Simulation summary

[DFT-PBEsol] BeAg2SnSe4 in I-4: bulk modulus B_0 = 60 GPa
[BEEF-vdW] Ca2Sn2AsP in P4mm: density of electronic states g(E) within roughly 0.2 eV on either side of the Fermi level = 0.239 states/eV per atom
[DFT (LDA)] LiCaSb in Pnma, (001) surface, 12.3 Å film: surface energy per unit area = 0.87 J m-2
[r2SCAN+D3(BJ)] Sc5Ir3 in P63/mcm, neutral Sc vacancy (8-fold site), 32-atom cell: density of electronic states g(E) within roughly 0.4 eV on either side of the Fermi level = 0.680 states/eV per atom
[DFT-HSE06] Rb2PtAs2 in Cmcm, (100) surface, 6.6 Å film: theoretical direct band gap = 1.056 eV
[vdW-DF-cx] NbSi2C3 in Imm2, (010) surface, 9.7 Å film: work function φ = 5.51 eV
[r2SCAN+rVV10] YSiTe3 in P-31m, freestanding sheet, 1 layer: electron band mass = 0.38 m_0
[vdW-DF] NaCaCrH6 in F-43m, neutral vacancy on the Cr sublattice (V_Cr), 36-atom cell: cell spin magnetic moment = 8 Bohr magnetons, max. atomic spin moment m_s = 2.549 Bohr magnetons